Q: What does PET-OMat-S (machine-learned potential) give for Rb3TaSeTe3 in R3m (remark: without LO-TO splitting)?
A: The highest zone-center phonon frequency is 273 cm⁻¹.